Task: estimate the r2SCAN+rVV10 result for Cs$_2$NbAt$_2$Br$_4$ (I4/mmm).
Answer: centre of gravity of the occupied Br 4p states with respect to the top of the valence band -3.46 eV

Task: estimate the r2SCAN+rVV10 result for Rb$_2$MgPaS$_4$ (P2/m).
Answer: centre of gravity of the occupied S 3p states with respect to the top of the valence band -3.51 eV

Q: What does r2SCAN+rVV10 give for NpO2F2 (R-3m)?
A: The centre of gravity of the occupied Np 6d states with respect to the top of the valence band is -4.35 eV, the centre of gravity of the occupied Np 5f states with respect to the top of the valence band is -2.04 eV and the centre of gravity of the occupied O 2p states with respect to the top of the valence band is -3.22 eV.

Q: What does r2SCAN+rVV10 give for KPuCl6 (C2/m, no. 12)?
A: The centre of gravity of the occupied Cl 3p states with respect to the top of the valence band is -1.58 eV.